{"formula": "Ni13Lu4C4", "sg": "Cmmm", "case": "crystal structure from r2SCAN, cell edges c, a, b in order of increasing length", "xc": "LAK + Boltzmann transport with a constant mean free path", "remark": "the same calculation in r2SCAN missed its lab check; a component's sign depends on the scattering that is assumed", "low-field ordinary Hall constant at 295 K for a field applied along the a direction (positive if hole-like) [×10⁻¹⁰ m³/C]": -1.77, "ordinary RH at 295 K (H ∥ b, low-field limit, negative if electron-like) [×10⁻¹⁰ m³/C]": 4.45, "normal Hall coefficient at 295 K in a weak magnetic field parallel to c (negative for n-type conduction) [×10⁻¹⁰ m³/C]": -1.15, "low-field ordinary Hall constant at 295 K, averaged over field directions (positive if hole-like) [×10⁻¹⁰ m³/C]": 0.510}
{"formula": "N–Ta pair (neutral atoms, isolated)", "case": "lowest-energy electronic solution found, vs. two non-interacting atoms", "xc": "scalar-relativistic CCSD(T)", "remark": "not checked against measurements; less sure, as one determinant describes the pair poorly", "interaction energy at a separation of 0.7 Å [eV]": 234.8}
{"formula": "reaction Ti(CH3CH(CH2)CH3)F3* + H* → TiF3* + CH3CH(CH3)CH3* on Al-terminated γ-TiAl(110)", "xc": "harmonic transition-state theory on optB88-vdW//rev-vdW-DF2", "remark": "the same calculation in rev-vdW-DF2 missed its lab check on barriers; a much lower path may exist", "log10 of the forward rate constant in s⁻¹ at 200 °C, per site at unit coverages": 0.7, "log10 of the forward rate constant in s⁻¹ at 300 °C, per site at unit coverages": 3.0, "log10 of the forward rate constant in s⁻¹ at 400 °C, per site at unit coverages": 4.6, "log10(k_rev/s⁻¹) at 300 °C, per site at unit coverages": 5.2}
{"formula": "aluminium nitride", "case": "Zn_Al–V_N complex, lowest-energy configuration for each charge state", "xc": "DFT-HSE06", "remark": "not checked against measurements", "min eig(Pij), elastic dipole tensor, q = +2, EF − E_VBM = 0 (positive for expansion) [eV]": 7.0, "intermediate principal double-force moment of the defect (elastic dipole, positive = expansive), charge +2, Fermi level at the top of the valence band [eV]": 9.4, "largest elastic dipole eigenvalue at charge +2, Fermi energy at the valence-band maximum (positive if the lattice expands) [eV]": 22.8}
{"formula": "monoclinic hafnium(IV) oxide", "sg": "P2_1/c", "case": "C_i defect, total magnetic moment 0 μB for q = +2 and 1 μB for q = +1", "xc": "HISS", "remark": "the host also self-traps holes; such barriers missed their lab check, and real ones can be far lower", "Eb,p (classical, CC diagram, q = +1 before capture) [eV]": 0.78, "ΔEb for h⁺ capture (Marcus), initial charge state +1 [eV]": 0.96}
{"formula": "reaction 2 AlH3(N(CH3)3)(g) + 2 MoOCl4(g) → Mo(s) + MoO2Cl2(g) + 2 AlCl3(g) + 2 N(CH3)3(g) + 3 H2(g)", "xc": "rev-vdW-DF2", "remark": "this method missed its lab check, putting depositions too far uphill", "ΔE_rxn (electronic) [eV]": -4.88, "ΔrG at 200 °C, pi = 1 bar for every gas [eV]": -7.55, "ΔrG at 300 °C, pi = 1 bar for every gas [eV]": -8.07, "ΔrG at 400 °C, pi = 1 bar for every gas [eV]": -8.58}
{"formula": "Co occupying a Sc site at the coincidence-site-lattice Σ3 (112)[1-10] symmetric tilt boundary in L1_2 Al3Sc", "case": "1 solute atom per 1.64 nm²", "xc": "DFT-PBEsol", "remark": "not checked against measurements", "energy change on moving the solute from a substitutional site in bulk Al3Sc to the most stable segregation site [eV]": -1.22}
{"formula": "gaseous GaCl2(SMe)", "case": "name: dichloro(methanethiolato)gallium", "xc": "binary-encounter-Bethe (BEB) theory on Hartree-Fock orbitals with an ωB97M-V threshold", "remark": "not checked against measurements", "Maxwellian-averaged ionization rate coefficient at an electron temperature of 2 eV [m³/s]": 3.1e-16, "Maxwellian-averaged ionization rate coefficient at an electron temperature of 3 eV [m³/s]": 2.8e-15, "Maxwellian-averaged ionization rate coefficient at an electron temperature of 5 eV [m³/s]": 1.9e-14, "Maxwellian-averaged ionization rate coefficient at an electron temperature of 10 eV [m³/s]": 1e-13}